First-principles data

Task: estimate the r2SCAN+U result for orthorhombic CrMnCuO4 in #74.
Answer: net moment 0.86 μB per atom

Task: estimate the r2SCAN meta-GGA result for TiCr2GaC2 in P63/mmc.
Answer: density 5.99 g/cm³, energy above competing phases -40 meV/atom, cohesive energy 5.39 eV/atom and states at Fermi level 0.19 per eV per atom